First-principles data

Q: What does LDA give for a B atom occupying a Si lattice site (B_Si) (site 2 of 2) in trigonal VSiC2 (P3m1) (1 in every 8 substituted) (remark: doubtful: it includes the strain energy of another functional's geometry)?
A: The substitutional energy is 1.84 eV.

Q: What does SevenNet-l3i5 (machine-learned potential) give for a S atom occupying a F lattice site (S_F) in cubic SrF2 (Fm-3m) (1 in every 16 substituted)?
A: The substitutional energy is 6.62 eV.

Task: estimate the PBEsol result for Bi substituting for Sn (next to 3 S and 3 Se) in Sn4S5Se3 (R3m) (1 in 8).
Answer: substitutional energy 1.01 eV

Task: estimate the PBE result for a Sb atom occupying a Se lattice site (Sb_Se) in orthorhombic PbSnSSe (Pmm2) (1 in every 8 substituted) (remark: doubtful).
Answer: substitutional energy 1.43 eV

Task: estimate the r2SCAN result for a Cd atom occupying an Al lattice site (Cd_Al) (next to 8 Al, 3 Mo and 1 Ti) in monoclinic TiMoAl6 (C2/m) (1 in every 18 substituted).
Answer: substitutional energy 1.11 eV

Task: estimate the TPSS result for a C atom occupying a N lattice site (C_N) (site 1 of 3) in trigonal GaAl5N6 (P31m) (1 in every 18 substituted) (remark: doubtful: it includes the strain energy of another functional's geometry).
Answer: substitutional energy 4.36 eV

Q: What does PET-OMat-S+D3(BJ) (machine-learned potential) give for a Bi atom occupying a Zn lattice site (Bi_Zn) in orthorhombic Mg2CdZnO4 (Pmm2) (1 in every 4 substituted)?
A: The substitutional energy is 2.23 eV.

Task: estimate the MACE-MPA-0 (machine-learned potential) result for Sb substituting for N (next to 5 Sc) in Sc3GaN4 (Pm) (1 in 16) (remark: doubtful).
Answer: substitutional energy 5.79 eV

Task: estimate the LDA result for a P atom occupying a Si lattice site (P_Si) (site 1 of 8) in trigonal GeSi2 (P3m1) (1 in every 32 substituted).
Answer: substitutional energy 0.25 eV

Task: estimate the PET-OMat-S (machine-learned potential) result for a Te atom occupying a Sb lattice site (Te_Sb) (4-fold site) in β-SbO2 (1 in every 12 substituted).
Answer: substitutional energy 1.68 eV

Q: What does PBE+D3 give for a Cd atom occupying a Ga lattice site (Cd_Ga) in rhombohedral ordered In0.5Ga0.5S (R3m) (1 in every 7 substituted) (remark: doubtful: it includes the strain energy of another functional's geometry)?
A: The substitutional energy is 0.65 eV.

Q: What does MACE-MPA-0 (machine-learned potential) give for a P atom occupying a N lattice site (P_N) (site 1 of 6) in trigonal Ga5AlN6 (P3m1) (1 in every 24 substituted)?
A: The substitutional energy is 2.77 eV.

Q: What does LDA give for a Ge atom occupying an In lattice site (Ge_In) (site 1 of 3) in rhombohedral ordered In1.5Al0.5O3 (R3) (1 in every 12 substituted) (remark: doubtful: it includes the strain energy of another functional's geometry)?
A: The substitutional energy is 1.24 eV.

Task: estimate the MACE-MPA-0 (machine-learned potential) result for a Sn atom occupying a Ga lattice site (Sn_Ga) in CuPt-ordered In0.5Ga0.5As (1 in every 7 substituted).
Answer: substitutional energy 0.79 eV

Q: What does PBE+D3(BJ) give for Bi substituting for Se (site 2 of 2) in gamma-GaSe (R3m) (1 in 14)?
A: The substitutional energy is 2.04 eV.

Q: What does PBEsol give for K substituting for Rb in RbMo3Te3 (P63/m) (1 in 4)?
A: The substitutional energy is 0.08 eV.